First-principles data

Task: estimate the MACE-MPA-0+D3(BJ) (machine-learned potential) result for Mg₅Se₂Te₃ (R3m, no. 160).
Answer: lowest optical phonon at the zone centre (negative if imaginary) 25.33 cm⁻¹

Q: What does B3PW91 give for In2Al4P5As (P3m1)?
A: The calculated band gap is 2.23 eV.